DFT results

compound  symmetry  case  method  result
Sn₂TaS₄Se₂  P3̄m1, no. 164  -  r2SCAN+D3(BJ)-ATM+SOC  N(E) within ~0.4 eV of E_F 0.228 states/eV per atom
PdRh₃Y₄  P4/mmm, no. 123  neutral Pd vacancy, cell size N_atoms = 32  MS-B86bl  N(E) within ~0.4 eV of E_F 0.517 states/eV per atom
Sc₃Te₂Se₂  P1̄, no. 2  -  optB88-vdW  N(E) within ~0.4 eV of E_F 0.388 states/eV per atom
Ti2PdSi2  C2/m  Sn substituting for Si (next to 3 Pd, 1 Si and 5 Ti), 1 in 12  SG4  N(E) within ~0.4 eV of E_F 0.627 states/eV per atom
NbW3Se6Te2  Pm  neutral W vacancy (site 3 of 3), 24-atom cell  rVV10  N(E) within ~0.4 eV of E_F 0.506 states/eV per atom
Ba5Al6  P-6m2  K substituting for Ba (5-fold site), 1 in 15  rev-vdW-DF2  N(E) within ~0.4 eV of E_F 0.636 states/eV per atom
MoTaN  P4/nmm, no. 129  In atom occupying a Mo lattice site, 1 out of 8  GGA-PBEsol  N(E) within ~0.4 eV of E_F 0.344 states/eV per atom
LaCu10In  Pmmm  neutral Cu vacancy (site 2 of 5), 24-atom cell  HSE  N(E) within ~0.4 eV of E_F 0.321 states/eV per atom
Cu₃NiO₆  Cmmm, no. 65  Cl atom occupying an O lattice site (4-fold site), 1 out of 18  GGA-PBEsol  N(E) within ~0.4 eV of E_F 0.699 states/eV per atom; spin polarization near the Fermi level -1.63 %; total spin moment per cell 2.664 Bohr magnetons; largest single-site spin moment (m_max) 0.502 Bohr magnetons
Ti₂Ba₂O₅  P4/mmm, no. 123  neutral Ba vacancy (8-fold site), cell size N_atoms = 36  GGA-PBEsol  N(E) within ~0.4 eV of E_F 0.383 states/eV per atom
Cs2La2Bi2Se  I4/mmm  -  HSE  N(E) within ~0.4 eV of E_F 0.332 states/eV per atom
PdPtSi  Pm, no. 6  Ga atom occupying a Pt lattice site (site 1 of 3), 1 out of 12  r2SCAN+SOC  N(E) within ~0.4 eV of E_F 0.169 states/eV per atom